Simulation summary

BaTeSe2 (P4mm); hybrid DFT (HSE06); mean atomic volume: 31.6 Å³/atom
Ba3Sc2ZrO9 (P-3m1); MACE-MPA-0 (machine-learned potential); mean atomic volume: 15.1 Å³/atom